In₄Sb₂AsP in P4̄2m by DFT-PBEsol (remark: doubtful: it includes the strain energy of another functional's geometry) → In₄AsP₃–In₄Sb₃As mixing energy (P4̄3m endmembers as reference) 24.09 meV per atom